PtTeS on MoTeSe by r²SCAN+rVV10 with HSE06 band edges => conduction band offset (PtTeS relative to MoTeSe) -0.915 eV